According to r2SCAN+rVV10, Cs2Ce2NpS6 (space group #12) has a sizes of spin moments (with spin-orbit coupling, Ce) of 0.93 μB, a sizes of spin moments (with spin-orbit coupling, Np) of 2.85 μB and a net spin moment (with spin-orbit coupling) of 4.85 μB per formula unit.

According to r2SCAN meta-GGA, TaAl14 (space group P42/mnm) has a computed band gap of 0.00 eV.

According to r2SCAN meta-GGA, TiWZn (space group #129) has an absorption of a small sphere in water (400 to 700 nm) of 9.5 μm²/μm³ and an absorption of a small sphere in water (700 to 1350 nm) of 2.9 μm²/μm³.

At the r2SCAN+U level, MgMoF6 (space group #148) shows a shear modulus of 25.6 GPa, a Young's modulus of 55.2 GPa, a Poisson ratio of 0.08, a density of 3.67 g/cm³, a hydrostatic bulk modulus of 16.7 GPa and a universal anisotropy index of 4.2.

According to r2SCAN+U, Sr2FeAs2O6 (space group #12) has a mean Bader charge (Sr) of 1.60 e, a mean Bader charge (Fe) of 1.49 e, a mean Bader charge (As) of 1.62 e and a mean Bader charge (O) of -1.32 e.

According to r2SCAN meta-GGA, Sr2NiAg (space group #38) has a field gradient Vzz (Ni) of 1.64 ×10²¹ V/m², a field gradient's asymmetry (Ni) of 0.35, a quadrupole coupling size (Ni) of 6.42 MHz, a highest NQR line (Ni) of 3.27 MHz, a field gradient Vzz (Ag) of 6.80 ×10²¹ V/m² and a field gradient's asymmetry (Ag) of 0.92.

At the r2SCAN meta-GGA level, NaPmPt4 (space group F-43m) shows a bulk modulus of 158 GPa.

At the r2SCAN+rVV10 level, Na2YAcSe4 (space group #10) shows a distance to the next valence band of 0.01 eV.

According to r2SCAN+U, Mg30AlVO32 (space group #123) has a field gradient Vzz (Al) of 0.11 ×10²¹ V/m², a field gradient's asymmetry (Al) of 0.00, a quadrupole coupling size (Al) of 0.378 MHz, a highest NQR line (Al) of 0.113 MHz, a field gradient Vzz (V) of -1.06 ×10²¹ V/m² and a field gradient's asymmetry (V) of 0.00.

At the r2SCAN meta-GGA level, Li2Rh2US6 (space group C2/m) shows a formation energy of -1.20 eV per atom.

According to r2SCAN+rVV10, SrPdNpSe3 (space group #11) has a band centre from the Fermi level (filled shells, Se 4p) of -3.06 eV.

At the r2SCAN+U level, LiNpSn2Cl8 (space group #2) shows a magnetisation of 0.13 T.

At the r2SCAN meta-GGA level, Tl2Ca3O6 (space group Pbam) shows a computed least direct gap of 1.09 eV and a computed band gap with spin-orbit coupling of 1.09 eV.

According to r2SCAN meta-GGA, V2FePt9 (space group #123) has a mean Bader charge (V) of 1.43 e, a mean Bader charge (Fe) of 1.03 e and a mean Bader charge (Pt) of -0.43 e.

At the r2SCAN meta-GGA level, Ba2RhIr3Sn4 (space group #115) shows an interband ε2 (3 eV) of 8.4 and an interband ε2 (5 eV) of 6.6.

According to r2SCAN meta-GGA, YCoAl2 (space group #65) has a mean Bader charge (Y) of 1.64 e, a mean Bader charge (Co) of -2.58 e and a mean Bader charge (Al) of 0.47 e.